According to LDA, orthorhombic Rh5Al3 [Cmmm] has a calculated bandgap of 0.0 eV.
According to r2SCAN, V2CoIrSi2 [P-4m2] (-2% uniaxial strain along [110]) has a calculated bandgap of 0.3 eV.